First-principles data

formula & space group & case & theory & result \\
\hline
TiAlN$_{2}$ & I4$_{1}$/amd & point defect Fe$_{\mathrm{i}}$, an ordered alloy & optB86b-vdW on r²SCAN geometries & local magnetic moment on Fe 0 μ_B \\
Ti$_{2}$N & P4$_{2}$/mnm & vacancy-mediated migration of Fe, on Ti's site, paired with a vacancy of Ti & optB86b-vdW on r²SCAN geometries & μ(Fe) at the transition state 1.22 μ_B \\